DFT results

rhombohedral HfWCSi [R3m, rhombohedral] | PET-OMAD-S (machine-learned potential) (remark: doubtful: it relaxed to a cell whose proportions differ from the given one's by over 8%) | compression modulus: 186 GPa